First-principles data

Formula, Space group, Case, Functional, Remark, Bulk resistivity at room temperature [μΩ cm], measured
ZrNbP₂, "R3m, rhombohedral", -, GGA-PBEsol, -, 38.2, -
Zr₂NbB₆, "P6/mmm, hexagonal", -, GGA-PBEsol, -, 6.2, -
MgYGaSn, "Pmmm, orthorhombic", -, GGA-PBEsol, -, 15.2, -
Al₅Si, "P6̄2m, hexagonal", -, r²SCAN, -, 5.2, -
D019 yttrium trialuminide, "P6₃/mmc, hexagonal", -, GGA-PBEsol, -, 17.8, -
NbPdAl, "I4mm, tetragonal", in the unit cell of NbPdGa, GGA-PBEsol, -, 12.1, -
Y₂AgSi, "Amm2, orthorhombic", -, r²SCAN, -, 46.4, -
La₂NiSi₃, "Pmm2, orthorhombic", -, r²SCAN, -, 68.8, -
Ti₂Nb₂N₃, "I4/mmm, tetragonal", -, GGA-PBEsol, -, 26.5, -
SrPdSb, P-6m2, -, r²SCAN, -, 21.0, -
PdAg₃, "I4/mmm, tetragonal", -, GGA-PBEsol, -, 1.8, -
dizirconium carbide, "P3̄m1, trigonal", in the unit cell of Ta₂C, r²SCAN, -, 24.9, -
Cu₄Ni, "C2/m, monoclinic", -, GGA-PBEsol, doubtful: it relaxed to a cell whose proportions differ from the given one's by over 8%, 2.2, "Cu0.8Ni0.2 (alloy, Fm-3m): resistivity = 26 μΩ cm (295 K, as received)"
Zr₂CuB₂, "Cmmm, orthorhombic", in the unit cell of Ti₂CuB₂, GGA-PBEsol, -, 14.3, -
TaNb2MoP4, Pmm2, -, r²SCAN, -, 43.7, -
TiNb₂RuN₂, "Imm2, orthorhombic", -, GGA-PBEsol, -, 63.8, -